cubic gallium antimonide, vacancy on the Ga sublattice, defect charge of -3 | r2SCAN (remark: a lower structure may have been missed; this charge state may not be the stable one) | antimony–vacancy separation for the 4 closest antimony atoms: 2.32 angstrom